DFT results

compound, space group, case, method, result
RbAu(OH)4, Amm2, -, r2SCAN, formation energy -1.0 eV/atom
LiMg16Zn15Te31F(010), Cm, -, r2SCAN, surface energy γ 0.3 J/m^2
AgCu3Ti4O12 (silver copper titanium oxide), Im-3, -, r2SCAN, modulus of rigidity 104 GPa; elastic modulus (E) 271 GPa
GaO (gallium oxide), Pbca, -, "G₀W₀@r2SCAN, before the exciton", one-shot GW bandgap before subtracting the exciton binding energy 3.81 eV
Mg4CdS5 (magnesium cadmium sulfide), P6_3/mmc, -, HSE06, calculated minimum direct energy gap 3.75 eV; bandgap calculated with spin–orbit coupling (SOC) 3.50 eV
CoFeV6N8, P3m1, neutral N vacancy, r2SCAN, net magnetic moment of the vacancy supercell relative to the pristine supercell 2.13 μ_B
MgIn2Te4 (magnesium indium telluride), I-4, -, r2SCAN+rVV10, bulk modulus 28 GPa
Li14MnO8H, Cm, -, r2SCAN, V/N 9 Å^3/atom
Pb8ThZr6TcO24, R3, -, r2SCAN, V/N 14 Å^3/atom
NaCa14Ru(O2)16, I4/mmm, -, r2SCAN, density ρ 3.46 g/cm3; cohesive energy (E_coh) 4.50 eV/atom
Mn2FeGe (manganese iron germanide), F-43m, (110) facet, r2SCAN, workfunction 4.5 eV
BiTa3O9 (bismuth tantalum oxide), P2_1/m, -, r2SCANh, V/N 13 Å^3/atom